Simulation summary

Formula  System  Theory  Remark  Result
Al(CH3)3 on Al-precovered Mo(110) (14.3 Al/nm²)  slab cell with a surface area of 1.12 nm²  r2SCAN+rVV10//rev-vdW-DF2  the same calculation in rev-vdW-DF2 missed its lab check on clean surfaces; an adsorbed state may be short-lived  E_ads (negative if bound) -0.72 eV; coverage-induced change in adsorption energy from the clean surface (positive if weaker) 1.45 eV
Si2Cl6 adsorbed on Si-terminated NiSi2(111) precovered with 7.8 Cl per nm²  1.15 nm² cell  RPBE//rev-vdW-DF2  the same calculation in rev-vdW-DF2 missed its lab check on clean surfaces  E_ads (negative if bound) 0.28 eV; coverage-induced change in adsorption energy from the clean surface (positive if weaker) -0.10 eV
Hf(NMe2)4 adsorbed on GaN(0001), with H on three in four of the top Ga atoms  not dissociated, surface concentration 0.95E14 cm-2  rev-vdW-DF2//r2SCAN+rVV10  not checked against measurements; the slab has an unscreened polarization field; a bond of the surface opens  adsorption energy E_ads (negative = exothermic) -2.21 eV
aniline adsorbed on Si(100)-(2×1), with one Br on each dimer atom  not dissociated, surface concentration 0.85E14 cm-2  rev-vdW-DF2//r2SCAN+rVV10  not checked against measurements  adsorption energy E_ads (negative = exothermic) -0.42 eV
TaCl5 adsorbed on an α-cristobalite SiO2(101) slab carrying 4.9 F per nm²  not dissociated, surface concentration 0.61E14 cm-2  r2SCAN+rVV10  not checked against measurements  adsorption energy E_ads (negative = exothermic) -0.58 eV
CH3 on CO-precovered Ir(211) (9.1 CO/nm²)  slab cell with a surface area of 1.09 nm²  optB88-vdW//rev-vdW-DF2  the same calculation in rev-vdW-DF2 missed its lab check on clean surfaces  E_ads (negative if bound) -1.82 eV; coverage-induced change in adsorption energy from the clean surface (positive if weaker) 0.78 eV
adsorbed TaCl5 on bare Al(111)  not dissociated, surface concentration 0.91E14 cm-2  vdW-DF2  the same calculation in r2SCAN+rVV10 missed its lab check; the slab relaxes otherwise than in r2SCAN+rVV10  adsorption energy E_ads (negative = exothermic) -1.06 eV
EtOH adsorbed on bare amorphous Al2O3  not dissociated, surface concentration 0.90E14 cm-2  rev-vdW-DF2//r2SCAN+rVV10  not checked against measurements; one small patch, and a learned potential made the glass; at best metastable, as a reacted form is lower in r2SCAN+rVV10  adsorption energy E_ads (negative = exothermic) -1.43 eV
HCl adsorbed on Ru/Si-terminated CsCl-type RuSi(110) precovered with 8.2 Cl per nm²  0.97 nm² cell  RPBE//rev-vdW-DF2  the same calculation in rev-vdW-DF2 missed its lab check on clean surfaces; the surface itself rearranges; the layer has a lower arrangement that the search missed; the search may have missed a lower arrangement of the layer  E_ads (negative if bound) -0.01 eV
WCl5 adsorbed on amine-functionalized monoclinic HfO2(001) with bridging NH2 and bridging OH at 3.8 and 3.8 per nm², respectively  not dissociated, surface concentration 0.95E14 cm-2  r2SCAN+rVV10  not checked against measurements; partly dissociated, with a bond stretched by over 18%; the surface is metastable, as it has a lower form  adsorption energy E_ads (negative = exothermic) -2.06 eV
AlH(CH3)2* on acac-precovered Al3Sc(111) (mixed Al–Sc termination, 2.5 acac ligands/nm²)  2.03 nm² cell, acac: acetylacetonate  r2SCAN+rVV10//rev-vdW-DF2  the same calculation in rev-vdW-DF2 missed its lab check on clean surfaces  E_ads (negative if bound) -1.27 eV
RuCp2 adsorbed on bare Ni(111)  coverage 1.20 per nm², intact  rev-vdW-DF2  the same calculation in r2SCAN+rVV10 missed its lab check; partly dissociated, with a bond stretched by over 18%; at best metastable, as a reacted form is lower in r2SCAN+rVV10  adsorption energy E_ads (negative = exothermic) -1.25 eV
ZrCl4 adsorbed on β-Si3N4(0001) with 6.0 Si-H and 6.0 NH per nm²  coverage 0.67 per nm², intact  HSE06-D3//r2SCAN+rVV10  not checked against measurements  adsorption energy E_ads (negative = exothermic) -0.90 eV
NiCl2 surface species on NiSi(010) with Ni and Si in the outermost layer (axis lengths b < a < c)  -  r2SCAN+rVV10//rev-vdW-DF2  the same calculation in rev-vdW-DF2 missed its lab check; some starts fell apart, so it may be short-lived  E_ads (negative if bound) -3.72 eV; ΔEf (vs. Ni(s), HCl(g), H2(g)) -2.65 eV
CoCp(CO)2 adsorbed on bare In0.5Ga0.5As(110)  not dissociated, surface concentration 0.69E14 cm-2  r2SCAN+rVV10  this method missed its lab check; the alloy is an ordered stand-in  adsorption energy E_ads (negative = exothermic) -0.96 eV
AlCl3 adsorbed on Al-terminated RuAl(100) precovered with 2.5 (EtCp) per nm²  slab cell with a surface area of 1.61 nm²  rev-vdW-DF2  this method missed its lab check on clean surfaces; the search may have missed a lower arrangement of the layer  E_ads (negative if bound) -1.74 eV
Si2H6 adsorbed on Rh(211) precovered with 1.7 hfac per nm²  1.78 nm² cell, hfac: hexafluoroacetylacetonate  r2SCAN+rVV10//rev-vdW-DF2  the same calculation in rev-vdW-DF2 missed its lab check on clean surfaces; an adsorbed state may be short-lived; only a state on top of the layer, and a chemisorbed one may have been missed; it may split as it lands; the layer has a lower arrangement that the search missed; the slab's lower magnetic state isn't used  E_ads (negative if bound) -0.38 eV
GaEt3 adsorbed on fluorinated β-Ga2O3(010), with 2.9 terminal F and 8.7 bridging F per nm²  coverage 0.73 per nm², intact  rev-vdW-DF2//r2SCAN+rVV10  not checked against measurements; the surface is metastable, as it has a lower form; at best metastable, as a reacted form is lower in r2SCAN+rVV10  adsorption energy E_ads (negative = exothermic) -1.03 eV
Si2H6 adsorbed on hydroxylated bixbyite In2O3(111), with 3.4 bridging OH per nm²  coverage 0.56 per nm², intact  ωB97M-V//r2SCAN+rVV10  not checked against measurements; at best metastable, as a reacted form is lower in r2SCAN+rVV10; a bond of the surface opens  adsorption energy E_ads (negative = exothermic) -0.68 eV
CF4 adsorbed on fluorinated anatase TiO2(101), with 5.2 terminal F and 5.2 bridging F per nm²  coverage 0.86 per nm², intact  RPBE-D3//r2SCAN+rVV10  not checked against measurements  adsorption energy E_ads (negative = exothermic) -0.12 eV
atomic Cl adsorbed on Al/Rh-terminated RhAl(110) precovered with 6.9 Cl per nm²  1.01 nm² cell  r2SCAN+rVV10//rev-vdW-DF2  the same calculation in rev-vdW-DF2 missed its lab check on clean surfaces  E_ads (negative if bound) -3.11 eV; coverage-induced change in adsorption energy from the clean surface (positive if weaker) 0.58 eV
Ti(CH3)Cl3 coadsorbed with a pre-existing N(CH3)2 adlayer (3.7 per nm²) on Si-terminated C54-TiSi2(111)  slab cell with a surface area of 1.36 nm²  rev-vdW-DF2  this method missed its lab check on clean surfaces  E_ads (negative if bound) -0.55 eV
pyrrole adsorbed on bare monoclinic ZrO2(-111)  not dissociated, surface concentration 0.75E14 cm-2  ωB97M-V//r2SCAN+rVV10  -  adsorption energy E_ads (negative = exothermic) -1.34 eV
MoH2Cp2 adsorbed on Si-terminated tetragonal MoSi2(112) precovered with 3.6 N(CH3)2 per nm²  slab cell with a surface area of 1.65 nm²  r2SCAN+rVV10//rev-vdW-DF2  the same calculation in rev-vdW-DF2 missed its lab check on clean surfaces  E_ads (negative if bound) -0.71 eV
acetic acid adsorbed on GaAs(100)-(2×2), ending in As-S pairs  not dissociated, surface concentration 0.78E14 cm-2  HSE06-D3//r2SCAN+rVV10  not checked against measurements  adsorption energy E_ads (negative = exothermic) -0.76 eV
F2 adsorbed on hydroxylated wurtzite ZnO(10-10), with 3.0 terminal OH, 3.0 bridging OH and 3.0 H2O per nm²  coverage 0.75 per nm², intact  RPBE-D3//r2SCAN+rVV10  not checked against measurements; at best metastable, as a reacted form is lower in r2SCAN+rVV10  adsorption energy E_ads (negative = exothermic) -0.25 eV
HBr adsorbed on AlN(10-10), with one NH2 on each top Al and one H on each top N  coverage 1.08 per nm², intact  HSE06-D3//r2SCAN+rVV10  not checked against measurements; at best metastable, as a reacted form is lower in r2SCAN+rVV10  adsorption energy E_ads (negative = exothermic) -0.28 eV
SiMe3Cl adsorbed on fluorinated MgO(111), with 13.1 bridging F per nm²  not dissociated, surface concentration 1.09E14 cm-2  ωB97M-V//r2SCAN+rVV10  not checked against measurements  adsorption energy E_ads (negative = exothermic) -0.33 eV
W(NtBu)2(NMe2)2 adsorbed on a free monolayer of WSe2  not dissociated, surface concentration 0.66E14 cm-2  r2SCAN+rVV10  not checked against measurements  adsorption energy E_ads (negative = exothermic) -0.83 eV
AlH2(N(CH3)2)* on Al-terminated Ni2Al3(10-11)  -  rev-vdW-DF2  this method missed its lab check  E_ads (negative if bound) -2.65 eV; E_form using solid Al and CH4, NH3 and H2 gases as references -0.28 eV
adsorbed CH3F on Co/Si-terminated CoSi2(110)  -  rev-vdW-DF2  this method missed its lab check  E_ads (negative if bound) -0.27 eV; reaction energy to form it from the gases CH4, HF and H2 0.84 eV
Ru(Me-amd)2(CO)2 adsorbed on Ru(0001) precovered with 1.3 Me-amd per nm²  1.59 nm² cell, Me-amd: N,N'-dimethylacetamidinate  optB88-vdW//rev-vdW-DF2  the same calculation in rev-vdW-DF2 missed its lab check on clean surfaces; the search may have missed a lower arrangement of the layer  E_ads (negative if bound) -4.39 eV; coverage-induced change in adsorption energy from the clean surface (positive if weaker) 0.22 eV